Simulation summary

- Hg2 Te3 Zn1 (space group Imm2), (010) slab, 13.8 Å film: HSEsol theoretical band gap 1.1 eV